Computed values

formula	space group	system	method	remark	result
Ni6In2N	P4/mmm	neutral Va_{Ni} defect (12-fold site), 36-atom cell	MS-B86bl	-	DOS within ~0.4 eV of EF 0.713 states/eV per atom
Y4CuSn8	Pmm2	Lu_{Y} defect (site 2 of 4), 1 in 8	SG4	doubtful	DOS within ~0.4 eV of EF 0.373 states/eV per atom
Sc2MoGa5	I4mm	-	r2SCAN+rVV10	-	DOS within ~0.4 eV of EF 0.398 states/eV per atom
Ti2Ga	I4/mmm	neutral Va_{Ga} defect, 27-atom cell	PBEsol	-	DOS within ~0.4 eV of EF 0.872 states/eV per atom
Sc2TiRu3Si3	Cm	-	HSE06	-	DOS within ~0.4 eV of EF 0.266 states/eV per atom
PtNiCu2Al6	P3m1	neutral Va_{Al} defect (site 3 of 6), 30-atom cell	vdW-DF2	-	DOS within ~0.4 eV of EF 0.230 states/eV per atom
NbWS2Se2	P3m1	neutral Nb vacancy (next to 6 Se), 48-atom cell	optB88-vdW	-	DOS within ~0.4 eV of EF 0.321 states/eV per atom
Ta2NbMoS8	Pmm2	Br_{S} defect (next to 2 Mo and 1 Ta), 1 in 16	HSE06+D3(BJ)	-	DOS within ~0.4 eV of EF 0.307 states/eV per atom
Ni3AgAl4	Im-3m	-	GAM	-	DOS within ~0.4 eV of EF 0.402 states/eV per atom; ΔE_mix vs. Pm-3m NiAl and Pm-3m AgAl 67.70 meV atom⁻¹
Pt3B	P2221	neutral Va_{Pt} defect (site 2 of 3), 32-atom cell	HSE12s	-	DOS within ~0.4 eV of EF 0.340 states/eV per atom
CuSbTe	P213	Br_{Te} defect, 1 in 8	r2SCAN	-	DOS within ~0.4 eV of EF 0.518 states/eV per atom
AlB2-type NbB2	-	Y_{Nb} defect, 6.25% Y	r2SCAN	-	DOS within ~0.4 eV of EF 0.308 states/eV per atom
TaWMo2Se8	Cm	-	r2SCAN	-	DOS within ~0.4 eV of EF 0.298 states/eV per atom
SnGe2	I41/amd	Al_{Sn} defect, 1 in 10	PBEsol	-	DOS within ~0.4 eV of EF 0.160 states/eV per atom
LaZnSi	P63/mmc	In_{Zn} defect, 1 in 12	r2SCAN+SOC	-	DOS within ~0.4 eV of EF 0.529 states/eV per atom
CaLaCo4	F-43m	neutral Co-on-Ca antisite, 24-atom cell	AM05	-	DOS within ~0.4 eV of EF 1.475 states/eV per atom; spin polarization near the Fermi level -68.32 %; net spin magnetic moment per cell 20.64 μ_B; highest spin moment of any atom 1.656 μ_B
AlB6N4P3	R3m	Si_{P} defect (site 2 of 3), 16.7% Si	PBEsol	doubtful: the cell isn't fully relaxed	DOS within ~0.4 eV of EF 0.073 states/eV per atom
CaCu2O3	Pmmn	Mg_{Ca} defect, 1 in 8	LDA	-	DOS within ~0.4 eV of EF 0.280 states/eV per atom
ThOs2	Fd-3m	-	r2SCAN	-	DOS within ~0.4 eV of EF 0.900 states/eV per atom
BaGa2Ge2	P-3m1	Cu substituting for Ge, 25% Cu	r2SCAN	-	DOS within ~0.4 eV of EF 0.370 states/eV per atom
YFeIn5	Pmmm	Zr_{Y} defect, 1 in 4	HSE06	-	DOS within ~0.4 eV of EF 0.295 states/eV per atom; net spin magnetic moment per cell 0.001 μ_B; highest spin moment of any atom 2.824 μ_B
Mn	P63/mmc	-	LDA	-	DOS within ~0.4 eV of EF 1.410 states/eV per atom
BaNi2Cu3	Cmcm	neutral O_{i} defect, 24-atom cell	HISS	-	DOS within ~0.4 eV of EF 0.316 states/eV per atom
Zr2Si	P31m	-	r2SCAN+SOC	-	DOS within ~0.4 eV of EF 0.735 states/eV per atom